DFT results

Formula, Symmetry, System, Functional, Remark, Result
tetragonal Al2HfN3, P4_2/mmc, -, r2SCAN meta-GGA, -, V/N 11.9 Å³ per atom
ReBO4, I41/amd, -, HSE06 hybrid DFT, -, V/N 8.7 Å³ per atom
triclinic CuGe2O5, P1, -, r2SCAN meta-GGA, -, largest local moment 0.59 μB; μ0M 0.00 T; energy advantage of parallel spin alignment over the best alternative arrangement -42 meV per magnetic atom
triclinic SrMo2SnAs6, P-1, -, r2SCAN meta-GGA, -, density 6.42 g/cc; E_hull (compound itself excluded from the hull) 255 meV atom⁻¹; E_coh per atom 3.56 eV per atom; DOS at EF 0.50 per eV per atom
cubic Be7SiB2C2, Fd-3m, -, r2SCAN meta-GGA, -, formation energy from the elements -0.12 eV per atom
trigonal Si2As2O7, P-3, -, r2SCAN+rVV10, -, theoretical minimum vertical gap between the valence and conduction bands 4.77 eV
orthorhombic Fe3Co3Pt2, Amm2, -, r2SCAN meta-GGA, -, density 12.01 g/cc; E_hull (compound itself excluded from the hull) 62 meV atom⁻¹; E_coh per atom 5.14 eV per atom; DOS at EF 0.44 per eV per atom
tetragonal Hf7Fe6Ge6H8, I4/mmm, -, r2SCAN meta-GGA, -, bulk modulus B 151 GPa
monoclinic TiTcO4, C2/m, -, HSE06 hybrid DFT, -, theoretical minimum vertical gap between the valence and conduction bands 2.18 eV
orthorhombic Cr2RuS5, Pmn2_1, -, r2SCAN+rVV10, -, V/N 16.1 Å³ per atom
CaC2, P2, -, DD-r2SCANH, -, theoretical electronic band gap 1.92 eV
tetragonal NiPd2, P4/mmm, -, r2SCAN meta-GGA, -, density 11.04 g/cc; E_hull (compound itself excluded from the hull) 22 meV atom⁻¹; E_coh per atom 4.28 eV per atom; DOS at EF 0.98 per eV per atom
trigonal BaLa5Ir3, P3m1, -, r2SCAN meta-GGA, the magnetic order is undecided, total magnetic moment per atom 0.02 μB/atom
trigonal Al3PS6, P31m, -, r2SCAN+rVV10, -, V/N 21.6 Å³ per atom
orthorhombic SrBiCoSbO6, Ama2, -, r2SCAN+U, -, density 6.24 g/cc; E_hull (compound itself excluded from the hull) 130 meV atom⁻¹
tetragonal CuMg2InSe4, I-42m, "light: 638, lifetime: 1, gap: HSE06, bands: semilocal", "HSE06, with r2SCAN's spin-orbit correction", -, theoretical cell absorber Eg 1.83 eV
monoclinic Na3Zr2ClO6, Cm, -, r2SCAN meta-GGA, -, formation energy from the elements -2.50 eV per atom
monoclinic SrLaCuRuO6, Pc, -, "r2SCAN+U, by a search for non-collinear orders", -, total magnetic moment allowing for noncollinear order 0.00 μB per formula unit
Rb4CaCr3Cl12, R-3, transition: Curie, "HSE06 fit to orders, Monte Carlo", -, Curie point from an HSE06 fit to magnetic orderings 104 K
tetragonal ScPO4, I4_1/a, -, r2SCAN meta-GGA, -, modulus of rigidity 84 GPa; elastic modulus 219 GPa
orthorhombic Co3(BO3)2, Pnnm, -, r2SCAN+U, -, bulk modulus B 154 GPa
NbO2, I41/a, element: Li, r2SCAN meta-GGA, -, average binding energy of interstitial Li 0.87 eV; average lithium insertion voltage 0.87 V; relative volume change on filling with lithium 2.8 %; moles of Li atoms taken up per mole of host formula units 0.25; decomposition energy after filling with lithium (negative if stable) 91 meV atom⁻¹
triclinic BiSeO2, P-1, -, r2SCAN+rVV10, -, density 7.58 g/cc; E_hull (compound itself excluded from the hull) 58 meV atom⁻¹; E_coh per atom 3.75 eV per atom
SiTeSe, P21/c, -, r2SCAN+rVV10, -, formation energy from the elements -0.29 eV per atom